First-principles data

At the optB88-vdW level, the TaWN$_2$(100) surface [Imm2] (slab thickness = 5.8 Å) shows a vacuum work function of 4.78 eV.
At the DFT (PBEsol) level, the Ru$_3$Ga$_4$(001) surface [C2/m] (slab thickness = 14.3 Å) shows a vacuum work function of 4.34 eV.
According to DFT (PBE), the (10-10) surface of Pb4S3Se [R-3m] (6.1 Å film) has an electron affinity (EA) of 4.12 eV.
According to SevenNet-l3i5 (machine-learned potential), the (100) surface of Ti3CN2 [C2/m] (4.5 Å film) has a surface energy per unit area of 3.19 J/m^2.